Simulation summary

We ran PBE0-D3(BJ)//ωB97X-D3(BJ) on the vapor-phase protonolysis (η⁵-C5H5)Ta(CO)4 + HCl → TaCl(CO)₄ + CpH (remark: the same calculation in ωB97M-V missed its lab check on transition metals' reaction enthalpies) and found that its Δ_rH(298 K) is 90.4 kJ/mol.
When a surface Ga atom (bonded to 4 O, and to Cl of the adsorbate; 2.3 Å below the adsorbate-free surface's top heavy atom) beside the adsorbed product of the step O-H* + O-ZrCl3* → (O)2ZrCl2* + HCl (earlier: ZrCl4 binds at O-H and loses Cl as HCl) on a-InGaZnO₄ functionalized with OH at 6.9 groups/nm² (0.86 nm⁻² coverage) is calculated with HSE06 ΔSCF on r2SCAN+rVV10 geometries (remark: its lab check passed, but had no case like this; one small patch, and a learned potential made the glass; the surface is metastable, as it has a lower form; the product may have lower forms), the ΔBE(Ga 2p3/2) vs. the substrate peak is 0.41 eV.